VNb6TaSe4 (I4mm, no. 107) was studied in HSE06+D3(BJ), where its average DOS within approximately ±0.4 eV of the Fermi level equals 0.407 states/eV per atom, its ω_max(Γ) of the simulation cell equals 295.6 cm⁻¹ and its mixing enthalpy with respect to P4mm TaNb3Se2 and P4mm Nb3VSe2 equals 13.27 meV atom⁻¹.
Within AM05, ZnAuYLa (F-43m, no. 216) (remark: without LO-TO splitting) is found to have a highest optical phonon frequency at Γ of 142 cm⁻¹.